First-principles data

Crystal & Method & Remark & Result \\
\hline
surface reaction (CH3)3CNH_ads → (CH3)3CN_ads + H_ads on single-crystal Mo(111) & harmonic transition-state theory on optB88-vdW//rev-vdW-DF2 & the same calculation in rev-vdW-DF2 missed its lab check on barriers & log10 of the forward rate constant in s⁻¹ (200 °C) 4.9; log10 of the forward rate constant in s⁻¹ (300 °C) 6.5; log10 of the forward rate constant in s⁻¹ (400 °C) 7.6; log10 of the backward rate constant in s⁻¹ (300 °C, per site at unit coverages) 3.7 \\
conversion of adsorbed Cp to adsorbed CHCHCHCHCH on Ru(0001) & harmonic transition-state theory on RPBE//rev-vdW-DF2 & - & log10 of the forward rate constant in s⁻¹ (200 °C) 3.0; log10 of the forward rate constant in s⁻¹ (300 °C) 4.6; log10 of the forward rate constant in s⁻¹ (400 °C) 5.8; log10 of the backward rate constant in s⁻¹ (300 °C) 4.8 \\